Simulation summary

La3Ni2Ga3 in C2/m | DFT-r2SCAN | bulk modulus B: 65 GPa
NbV2 in P63/mmc | DFT-r2SCAN | bulk modulus B: 196 GPa
ordered W0.5Mo0.5Ni3 in Pmm2 | DFT-r2SCAN | bulk modulus B: 264 GPa
C8H16O5Sn in C2/c | r2SCAN+rVV10 | bulk modulus B: 21 GPa
MnTiS4 in P2/m | r2SCAN+rVV10 | bulk modulus B: 38 GPa
Sc3HfSi8 in Pmm2 | DFT-r2SCAN | bulk modulus B: 102 GPa
Ca3Co3N5 in P-1 | DFT-r2SCAN | bulk modulus B: 116 GPa
Zr6IrN in P-1 | DFT-r2SCAN | bulk modulus B: 127 GPa
Sr3Ca5Te8 in R-3m | r2SCAN+rVV10 | bulk modulus B: 40 GPa
EuAl2S4 in Cccm | DFT-r2SCAN | bulk modulus B: 41 GPa
YMgAu2Zn2 in P-3m1 | DFT-r2SCAN | bulk modulus B: 92 GPa
Y3Rh2Au3 in P-62m | DFT-r2SCAN | bulk modulus B: 110 GPa
andradite (Ca3Fe2Si3O12) | r2SCAN+U | bulk modulus B: 155 GPa [experiment: bulk modulus = 158.8 GPa (andradite, 298 K)]
Si3As4 in P-43m | DFT-r2SCAN | bulk modulus B: 66 GPa
LaFe2GeC in Cmcm | DFT-r2SCAN | bulk modulus B: 107 GPa
ScMg2Sb in P4/mmm | DFT-r2SCAN | bulk modulus B: 57 GPa
NbCoNiAl in F-43m | DFT-r2SCAN | bulk modulus B: 189 GPa
ScAg2Sn in Pmmn | DFT-r2SCAN | bulk modulus B: 80 GPa
Zr3TiAs2P2 in P3m1 | DFT-r2SCAN | bulk modulus B: 135 GPa
BaCa in P4/nmm | DFT-r2SCAN | bulk modulus B: 11 GPa
Y2S3 in C2/m | r2SCAN+rVV10 | bulk modulus B: 54 GPa
La2ZnGe in P21/m | DFT-r2SCAN | bulk modulus B: 55 GPa
C16H26B2N2O8 in P1 | r2SCAN+rVV10 | bulk modulus B: 17 GPa
YSbTe in Pnma | r2SCAN+rVV10 | bulk modulus B: 65 GPa